First-principles data

| formula | symmetry | system | theory | remark | result |
|---|---|---|---|---|---|
| GeSi₁₄C | P3m1 | substitutional As impurity at the Ge site (AsGe), 1-in-4 replacement | PBEsol | - | DOS within ~0.4 eV of EF 0.101 states/eV per atom |
| Al5Ga3Te4Se4 | - | neutral Al-on-Ga antisite (next to 1 Al and 3 Se) in a sheet, 32-atom cell | PBE | doubtful | CBM depth below vacuum 3.22 eV |